Calculated properties

- TiSHCl (space group R3m, rhombohedral), biaxially strained by +0.8% in the (0001) plane: TM electron band mass 1.79 m₀
- CoCu (space group R-3m), at 10 GPa: SCAN+rVV10 (remark: doubtful: it includes the strain energy of another functional's geometry) enthalpy relative to the P-3m1 phase 70.11 meV/atom
- Sb2B3N5 (space group I-4m2, tetragonal), using the Al2B3N5 cell parameters: PBEsol density of states within about 0.2 eV of the Fermi energy 0.113 states/eV per atom
- C4H6I2N2Zn (space group Cmcm, orthorhombic): r2SCAN+D3(BJ) (remark: doubtful) orientationally averaged effective hole mass (harmonic average) 1.314 m₀
- PtSrO3 (space group P6_3/mmc, hexagonal): PBEsol orientationally averaged effective hole mass (harmonic average) 1.695 m₀
- Hg2SSe (space group R3m, rhombohedral), R3m ordering, 50% unlike pairs: r²SCAN calculated band gap 0.0 eV
- body-centered cubic Pb: WC density of states within about 0.2 eV of the Fermi energy 0.575 states/eV per atom, Fermi-surface average of v_F 13.45 10⁵ m/s
- Ni3CoPtFe5 (space group P4mm, tetragonal), biaxially strained by -0.8% in the (001) plane: MGGAC calculated band gap 0.0 eV
- PdPtMn6 (space group Fm-3m, cubic): PBEsol (remark: doubtful) density of states within about 0.2 eV of the Fermi energy 1.308 states/eV per atom
- CdPb4Se3Te2 (space group R-3m, rhombohedral): r2SCAN+rVV10 orientationally averaged effective hole mass (harmonic average) 0.232 m₀
- rhombohedral Bi2Se3, +1% uniaxial deformation along [11-20]: HSE06+D3 calculated band gap 0.9 eV [measured: unstrained Bi2Se3 (tetradymite, R-3m): band gap 0.27 eV (298 K)]
- Ga2PtSrSi (space group I4mm, tetragonal): HSE06 calculated band gap 0.0 eV